sapphire (alumina), Ni interstitial defect (Ni_{i}), charge -1, spin 1/2, about C1 symmetry, nucleus: Al with 5 O at 1.83 to 2.07 Å and 1 Ni at 2.28 Å, 2.28 Å from the atom with the most spin; hybrid DFT (HSE06) (remark: this charge is never the stable one; the isotropic part lacks core polarization); ²⁷Al principal hyperfine constant Aii (smallest in magnitude): 443 MHz; intermediate-magnitude principal component of A(²⁷Al): 443 MHz; largest-magnitude principal component of A(²⁷Al): 482 MHz